transition-state theory on r2SCAN+rVV10 predicts that the reaction O-H* + SnI4 → O-SnI3* + HI (first ligand exchange) on (101)-oriented alpha-cristobalite SiO2 with a silanol number of 4.9 OH/nm2 (all single silanols) (cell area 1.63 nm²) (remark: this method missed its lab check on barriers) has a log10 of the rate constant of crossing the barrier in s⁻¹ (from the adsorbed state, 300 °C) of 2.2 and a log10 of the rate constant of crossing the barrier in s⁻¹ (from the adsorbed state, 400 °C) of 3.5.